Simulation summary

## O vacancy decorated with 2 H near the interface of amorphous HfO2 on amorphous SiO2 (model no. 2), 1.0 Å into the amorphous HfO2 from interface 1
DFT-r2SCAN results
remark: one site in one model; not checked against measurements
binding energy (positive if bound) relative to 2 separate atoms of interstitial H 5.0 Å into the amorphous HfO2 (Fermi level at the CBM of amorphous HfO2): -0.22 eV